{"compound": "ordered Ta4NbMo0.5W0.5", "space_group": "I4/mmm, no. 139", "method": "r²SCAN", "cell volume per atom [Å3/atom]": 17.6}
{"compound": "ordered In0.875Ga0.125Te0.375Se0.625", "space_group": "P3m1, no. 156", "system": "neutral vacant Se site (site 2 of 5), 48-site supercell, all Δμ = 0 relative to the elemental phases", "method": "SOGGA11", "remark": "doubtful: it includes the strain energy of another functional's geometry", "defect formation energy [eV]": 1.78}
{"compound": "NbWMo", "system": "film with its surfaces parallel to the (110) planes, approximately 8 Å in thickness, {10-10}-oriented in the parent hexagonal frame, cobalt in place of the outermost tungsten", "method": "GGA-PBEsol", "work function Φ [eV]": 3.84}
{"compound": "ScAgZn4", "space_group": "P63mc, no. 186", "method": "r²SCAN-L", "electronic DOS in a window of about ±0.4 eV centered on the Fermi energy [states/eV per atom]": 0.509}
{"compound": "Fe4Pd5(100) surface", "space_group": "I4/mmm, no. 139", "system": "8.0 Å thin film", "method": "GGA-PBEsol", "avg. NN distance rNN [angstrom]": 2.517, "slab thickness between the outermost nuclei [angstrom]": 6.667, "shortest interatomic distance d_min [angstrom]": 2.353}
{"compound": "Ba2Sr2Zn", "system": "film with its surfaces parallel to the (001) planes, around 13 Å in thickness, indices relative to the ordered structure's axes, outermost Sr exchanged for La", "method": "HSE12s", "work function Φ [eV]": 2.66}
{"compound": "Pt3PdTe8", "space_group": "C2/m, no. 12", "system": "neutral vacant Te site (site 2 of 3), 36 atoms per supercell", "method": "GGA-PBEsol", "electronic DOS in a window of about ±0.4 eV centered on the Fermi energy [states/eV per atom]": 0.439}
{"compound": "CdAl4SbAsP2Se", "space_group": "Pm, no. 6", "method": "WC", "remark": "doubtful: it includes the strain energy of another functional's geometry", "E_mix (ref. CdAl4SbAs3Se and CdAl4SbP3Se, both Pm) [meV atom⁻¹]": -0.179}
{"compound": "RbNdO2(11-20) surface", "space_group": "R-3m, no. 166", "system": "3.6 Å thin film", "method": "PBEsol+SOC", "largest single-site spin moment (m_max) [Bohr magnetons]": 2.755, "largest single-atom μ_orb (magnitude) [Bohr magnetons]": 1.559}
{"compound": "Al6C3N2", "space_group": "R-3m, no. 166", "system": "Se-on-C substitution (6-fold site), 1-in-12 replacement", "method": "r²SCAN", "remark": "doubtful", "total spin magnetic moment of the cell [Bohr magnetons]": 0.444, "largest single-site spin moment (m_max) [Bohr magnetons]": 0.020}
{"compound": "δ-Pd2Al3", "system": "Pb-on-Pd substitution, with 8.33% lead", "method": "GGA-PBEsol", "electronic DOS in a window of about ±0.4 eV centered on the Fermi energy [states/eV per atom]": 0.213}
{"compound": "Au5Cu2Ni2", "space_group": "Imm2", "method": "OFR2", "remark": "doubtful: it includes the strain energy of another functional's geometry", "E_f [eV per atom]": 0.04}